DFT results

Calculations on the reaction C6H6O3P* + H* → C6H6 + HO3P* at a full inhibitor layer of phenylphosphonic acid (bound by PhPO3H2 + OH* → PC6H5O3* + H* + H2O; 3.3 per nm²) on amorphous HfO2 with 6.7 OH per nm² (1.19 nm² cell) with r2SCAN+rVV10 (remark: one patch of a glass that a learned potential made) yield a Bader charge of the reacting O atom at the transition state of -1.34 e, a Bader charge of the reacting P atom at the transition state of 3.48 e, a Bader charge of the reacting C atom at the transition state of -0.23 e and a Bader charge of the reacting H atom at the transition state of 0.17 e.
With r2SCAN+rVV10, we obtain for the reaction O-H* + Hf(NMe2)4 → O-Hf(NMe2)3* + HNMe2 (Hf(NMe2)4 = tetrakis(dimethylamido)hafnium) at a full inhibitor layer of (dimethylamino)dimethyl(octyl)silane (bound by SiMe2(nOct)(NMe2) + H* → SiC10H23* + C2H7N; 2.8 per nm²), less one molecule per cell, on amorphous SiO2 with 4.1 OH per nm² (1.45 nm² cell) (remark: one patch of a glass that a learned potential made; the reference layer relaxed to a lower form; the slab has a lower form) a Bader charge of the reacting O atom at the transition state of -1.52 e, a Bader charge of the reacting H atom at the transition state of 0.59 e, a Bader charge of the reacting Hf atom at the transition state of 2.42 e and a Bader charge of the reacting N atom at the transition state of -1.26 e.